Q: What does r²SCAN+rVV10 give for gallium-doped tetragonal ZrO2 (space group P42/nmc) with Ga on 12.5% of its cation sites and compensating vacancies on 3.12% of its O sites (εxx = εyy = +2% referred to the polar phase's (111) plane, this phase's own lowest-energy orientation, one SQS realization, Zr28Ga4O62) (remark: not checked against measurements; the tetragonal cell is distorted, and is tetragonal only on average)?
A: The mean electronic dielectric constant is 4.88.

Task: estimate the r²SCAN with a full core hole result for an O atom (of a hydroxyl; neighbours Ga at 1.87 Å (which has 4 O), In at 2.21 Å (6 O); H at 0.991 Å; 0.99 Å from the defect) at interstitial H (charge +1; as a hydroxyl; nearest metals Ga at 2.4 Å, Ga at 2.5 Å, In at 2.5 Å, In at 2.6 Å and Zn at 3.3 Å) in am-InGaZnO4 (1 eV broadening, energies calibrated against the measured ZnO peak) (remark: such values missed their lab check; a learned potential made the glass).
Answer: O K-edge XANES onset energy at σ = 0.25 Mb 533.56 eV, intensity-weighted mean energy of the O K-edge absorption (528–548 eV) 539.50 eV, energy of the 1st of 2 peaks in the oxygen K-edge X-ray absorption spectrum 536.6 eV and O K-edge absorption peak energy (2nd of 2 peaks) 539.1 eV

Q: What does transition-state theory on optB88-vdW//r²SCAN+rVV10 give for H2O adsorbed on a full inhibitor layer of butylphosphonic acid (bound by BuPO3H2 + OH* → PC4H10O3* + H2O; 3.4 per nm²) on a-SiO2 slab with 4.1 surface OH per nm² (1.45 nm² supercell) (remark: r2SCAN+rVV10 missed its lab check on layers' densities and losses; one patch of a glass that a learned potential made; the slab has a lower form)?
A: The Arrhenius E_des for intact molecular desorption at 250 °C is 0.83 eV, the lg(k_des/s⁻¹), molecular desorption, T = 150 °C is 6.2, the lg(k_des/s⁻¹), molecular desorption, T = 250 °C is 8.1, the lg(k_des/s⁻¹), molecular desorption, T = 350 °C is 9.4 and the lg(k_des/s⁻¹), molecular desorption, T = 450 °C is 10.3.

Q: What does r²SCAN+rVV10//rev-vdW-DF2 give for decomposition of adsorbed CH2CCC to adsorbed CH2C and adsorbed C2 on the Ru(10-15) surface (remark: not checked against measurements)?
A: The ΔE of reaction with adsorbates at infinite separation is -0.98 eV.

Task: estimate the r²SCAN ΔSCF result for Rh on Hf's site in monoclinic HfO2 in P21/c (charge -1, atom: O with 3 Hf at 2.14 to 2.26 Å and 1 Rh at 2.23 Å, 2.2 Å from the defect) (remark: such values missed their lab check).
Answer: O 1s core-level shift relative to the same site in the perfect crystal -0.64 eV, O 1s core-level shift with respect to the site-averaged pristine bulk value -0.40 eV, initial-state component of the oxygen 1s XPS chemical shift, referenced to the same crystallographic site in the defect-free host -0.35 eV and final-state contribution to the O 1s core-level shift relative to the same site in the perfect crystal -0.29 eV

Q: What does r2SCAN give for the Y(Si) defect in Si (q = +1, Y displaced from the lattice site after relaxation) (remark: rough, as its electronic state depends on the k-points)?
A: The distance of the yttrium atom from its nominal lattice position is 0.88 Å.

Q: What does LAK on r²SCAN geometries give for a Zn atom (bonded to 4 O at 1.89 to 2.05 Å) in amorphous In-Ga-Zn oxide (In:Ga:Zn = 1:1:2) (defect-free, quenched sample 6) (remark: such values missed their lab check; a learned potential made the glass)?
A: The ⁶⁷Zn C_Q is -17.5 MHz.

Q: What does LAK on r²SCAN geometries give for an In atom (bonded to 6 O; 3.91 Å from the defect) at an O vacancy holding one H (charge -1; as H on metal; the missing O was bonded to 4 In; nearest metals In at 1.7 Å, In at 1.9 Å, In at 2.2 Å, In at 3.1 Å and In at 3.7 Å) in amorphous mixed oxide of indium, gallium and zinc in the atomic proportions 10:1:1 (remark: such values missed their lab check, which had only other elements; a learned potential made the glass; it may ionize in a larger cell; metals trap two of the electrons, and in HSE06 such forms are almost never as stable as charge +1)?
A: The ¹¹⁵In nuclear quadrupole coupling constant (C_Q) is 172 MHz.

Q: What does optB88-vdW//rev-vdW-DF2 give for the reaction Ti(NH2)CpCl3* → TiCpCl3* + NH2* on N/Ti-terminated TiN(100) (remark: this method puts whole depositions too far uphill)?
A: The ΔE of reaction with adsorbates at infinite separation is 1.21 eV.

Q: What does HSE06 give for a substitutional nitrogen impurity (N_O) in an amorphous oxide of In and Ga in the atomic ratio 1:1 (4-site average, defect anion coordination 2 In + 1 Ga, EF = EC, chemical potentials from ½N2 and ½O2) (remark: a learned potential made the glass; not checked against measurements, and a related check on crystals missed; a single hole may be bound too weakly)?
A: The defect formation energy, q = 0 is 4.72 eV.

Q: What does LAK on r²SCAN geometries give for an O atom (bonded to 2 In, 1 Ga and 1 Zn; 2.53 Å from the defect) at an O vacancy holding one H (charge +1; as H on metal; the missing O was bonded to 3 In and 1 Ga; nearest metals In at 2.2 Å, In at 2.2 Å, In at 2.3 Å, Ga at 2.4 Å and In at 3.1 Å) in amorphous mixed oxide of indium, gallium and zinc in the atomic proportions 4:1:1 (remark: such values missed their lab check; a learned potential made the glass)?
A: The C_Q (e²qQ/h) of ¹⁷O is 4.26 MHz.

Q: What does r2SCAN give for the Ir(Zr) defect in B1 ZrN (remark: not checked against measurements)?
A: The isotropic elastic dipole (positive for lattice expansion) is -4.8 eV.

Q: What does r²SCAN ΔSCF on r²SCAN+rVV10 geometries give for a surface Mo atom (bonded to 10 Mo, and to C of the adsorbate; 0.1 Å above the adsorbate-free surface's top heavy atom; one of 2 alike) beside reacted CO2 (split into O (on Mo) and CO (on Mo)) on Mo(110) (clean surface) (surface coverage 0.89 nm⁻²) (remark: other products may be lower)?
A: The BE(Mo 3d5/2) relative to the Fermi edge with single-line experimental calibration is 227.76 eV, the Mo 3d5/2 BE shift from the substrate signal is -0.13 eV, the ΔBE_initial(Mo 3d5/2) vs. substrate peak is -0.11 eV and the final-state component of the Mo 3d5/2 CLS (referenced to the substrate line) is -0.02 eV.

Q: What does rev-vdW-DF2 give for Zn(iPr-amd)(C2H5) adsorbed on Co(0001) (iPr-amd: N,N'-diisopropylacetamidinate)?
A: The change in zero-point energy upon adsorption is -0.01 eV, the Bader charge on the adsorbate (net) is -0.17 e, the work-function difference between the surface with and without the adsorbate, one adsorbate per 1.33 nm² is -1.23 eV and the highest-frequency harmonic mode of the adsorbate is 3057 cm^-1.

Task: estimate the r²SCAN+rVV10//rev-vdW-DF2 result for CCHCHCCHC adsorbed on the Si-terminated C54 TiSi2(111) surface (remark: the same calculation in rev-vdW-DF2 missed its lab check; the surface itself rearranges).
Answer: energy of formation from CH4(g) and H2(g) 8.40 eV

Q: What does RPBE-D3//r²SCAN+rVV10 give for Cl2 adsorbed on hydroxylated hexagonal La2O3(0001) with 10.0 OH per nm² (coverage 0.83 per nm², reacted: split into 2 × Cl (on La), 1 Cl-Cl bond opened) (remark: not checked against measurements; one of several forms of this termination; the surface is metastable, as it has a lower form; other products may be lower)?
A: The reactive chemisorption energy, gas-phase reference (negative = exothermic) is -1.58 eV.